Calculated properties

compound	system	theory	remark	result
gaseous P(SH)3	name: tris(sulfanyl)phosphine	G0W0@ωB97X-D3(BJ)//ωB97X-D3(BJ)	-	E_B of occupied level 7 (numbered from the HOMO, degenerate levels grouped) 18.4 eV
gaseous LaH(NMe2)2	name: bis(dimethylamido)hydridolanthanum	G0W0@ωB97X-D3(BJ)//ωB97X-D3(BJ)	not checked against measurements	E_B of occupied level 7 (numbered from the HOMO, degenerate levels grouped) 14.7 eV; E_B of occupied level 8 (numbered from the HOMO, degenerate levels grouped) 15.1 eV; E_B of occupied level 9 (numbered from the HOMO, degenerate levels grouped) 15.4 eV; E_B of occupied level 10 (numbered from the HOMO, degenerate levels grouped) 19.4 eV; E_B of occupied level 11 (numbered from the HOMO, degenerate levels grouped) 22.5 eV; E_B of occupied level 12 (numbered from the HOMO, degenerate levels grouped) 24.5 eV